First-principles data

crystal, theory, interface separation energy [J m⁻²], Wad (capped at 2γ_metal) [J m⁻²], angle of contact [°], interface distance d_int [Å]
Ru(0001) on VN(110) (rock salt structure), r2SCAN+rVV10, 4.18, 4.18, 73, 1.78